DFT results

At the r2SCAN level, the (100) surface of YNiSi3 (yttrium nickel silicide) in #65 (5.8 Å thick film) shows a N(E) within ~0.2 eV of E_F of 0.404 states/eV per atom. At the AM05 level, a (100)-oriented intermetallic AgCuIn4 surface in #97 (6.8 Å thick film) shows a N(E) within ~0.2 eV of E_F of 0.442 states/eV per atom.